Compound  System  Method  Si–O(ligand) bond length [angstrom]  Si–O$_{oxo}$ distance [angstrom]  Length of the shortest Si–OH bond [angstrom]  Longest Si–OH bond length [angstrom]
aqueous [SiO(H2SiO4)(OH)2]²⁻  tetrahedral, singlet, ligand bound by 1 O, protonated at O ×2; ligand, in any protonation state: silicate  B3LYP-D4/C-PCM with no outer waters  1.672  1.572  1.666  1.683